{"formula": "β-Si3N4", "case": "Au-on-Si substitution, charge +1, spin 1, about C1 symmetry, nucleus: N with 2 Si at 1.76 to 1.77 Å and 1 Au at 1.94 Å, with the most spin", "xc": "PBEsol on HSE06 geometries", "a_iso(¹⁴N) [MHz]": 11.4, "¹⁴N anisotropic hyperfine constant b (A∥ = a + 2b) [MHz]": 9.10, "N↑ − N↓ in the atom's Voronoi cell [electrons]": 0.399}